Simulation summary

wurtzite MgO [P63mc]
functional: r2SCAN meta-GGA
hole effective mass (harmonic mean over directions): 1.078 m₀

Ga₃AlP₃As [#8], -1.5% [010] uniaxial strain
functional: WC
hole effective mass (harmonic mean over directions): 0.194 m₀
E_strained − E_unstrained: 1.932 meV atom⁻¹
uniaxial stress (+ tensile, − compressive): -1.933 GPa

PbAs₂S₄ [#62], pressure: 3 GPa
functional: DFT (PBE)
hole effective mass (harmonic mean over directions): 0.665 m₀

Ba₃SrTa₂O₉ [#164], biaxially strained by -0.8% in the (112̄0) plane
functional: r2SCAN meta-GGA
remark: doubtful
hole effective mass (harmonic mean over directions): 1.630 m₀

Mg2ZnO3 [P-3m1], +2% biaxial strain in the (0001) plane
functional: BLYP
remark: doubtful
hole effective mass (harmonic mean over directions): 2.496 m₀

CdSSe₄ [#31], +1.6% [100] uniaxial strain
functional: r2SCAN+D3(BJ)
hole effective mass (harmonic mean over directions): 0.537 m₀
E_strained − E_unstrained: 1.139 meV atom⁻¹
uniaxial stress (+ tensile, − compressive): 0.754 GPa

Li₂ZnSnSe₄ [#82], biaxially strained by -1% in the (001) plane
functional: DFT (PBE)
hole effective mass (harmonic mean over directions): 0.431 m₀
E_strained − E_unstrained: 0.617 meV atom⁻¹
average in-plane stress (tensile positive): -0.353 GPa

Li₂TaNbO₆ [#5], +2% [001] uniaxial strain
functional: DFT (PBEsol)
hole effective mass (harmonic mean over directions): 1.530 m₀
E_strained − E_unstrained: 1.072 meV atom⁻¹
uniaxial stress (+ tensile, − compressive): 1.912 GPa

aluminium tantalate [#12], biaxially strained by -2% in the (001) plane
functional: DFT (PBE)
hole effective mass (harmonic mean over directions): 2.401 m₀

Ge₃HfSn₂O₉ [#99]
functional: r2SCAN meta-GGA
hole effective mass (harmonic mean over directions): 1.469 m₀

MgCdZn₂O₄ [#156], biaxially strained by +1.5% in the (0001) plane
functional: PBE+D3(BJ)
hole effective mass (harmonic mean over directions): 0.602 m₀

LiNbO3-type zinc metagermanate [#161], biaxially strained by +2% in the (101̄0) plane
functional: DFT-LDA
hole effective mass (harmonic mean over directions): 2.320 m₀
E_strained − E_unstrained: 8.657 meV atom⁻¹
average in-plane stress (tensile positive): 7.280 GPa

Y2Se3 [Pnma], +2% biaxial strain in the (001) plane, other dimensions held
functional: rev-vdW-DF2
hole effective mass (harmonic mean over directions): 0.480 m₀
E_strained − E_unstrained: 9.866 meV atom⁻¹
average in-plane stress (tensile positive): 3.164 GPa

AlB2N3 [Cm], -1.2% biaxial strain in the (001) plane
functional: MS2
hole effective mass (harmonic mean over directions): 1.083 m₀

HgMg₂SeTe₂ [#156]
functional: DFT (PBEsol)
hole effective mass (harmonic mean over directions): 0.134 m₀

ZnSnO₂ [#99], pressure: 1.5 GPa
functional: PBE+D2
remark: doubtful
hole effective mass (harmonic mean over directions): 0.760 m₀

La₂CrO₆ [#121], biaxially strained by -1.5% in the (001) plane
functional: WC
remark: doubtful
hole effective mass (harmonic mean over directions): 2.373 m₀

Y2ScInN4 [Cm]
functional: PW91
hole effective mass (harmonic mean over directions): 0.575 m₀

Sr₂ZrPbO₆ [#123]
functional: DFT (PBEsol)
remark: doubtful
hole effective mass (harmonic mean over directions): 1.206 m₀

In2Si2O7 [C2/m], +2.4% uniaxial strain along [100], other dimensions held
functional: DFT (PBEsol)
remark: doubtful
hole effective mass (harmonic mean over directions): 2.432 m₀

strontianite (strontium carbonate) [#62]
functional: DFT-LDA
remark: doubtful
hole effective mass (harmonic mean over directions): 1.880 m₀

In₂GaYN₄ [#6], pressure: 1.5 GPa
functional: GLLB-SC
remark: doubtful
hole effective mass (harmonic mean over directions): 0.429 m₀

Mg4HfSnO8 [P2/m]
functional: r2SCAN meta-GGA
remark: doubtful
hole effective mass (harmonic mean over directions): 2.257 m₀

Pb₂HfTiO₆ [#225], -2.4% [110] uniaxial strain
functional: DFT (PBEsol)
hole effective mass (harmonic mean over directions): 0.433 m₀
E_strained − E_unstrained: 4.094 meV atom⁻¹
uniaxial stress (+ tensile, − compressive): -4.623 GPa